{"formula": "NbBO4", "sg": "I41/amd, #141", "xc": "r2SCAN+rVV10", "energy of formation [eV/atom]": -2.86}
{"formula": "tetragonal BiOCl", "sg": "P4/nmm", "xc": "r2SCAN meta-GGA", "net moment [μB/atom]": 0.00}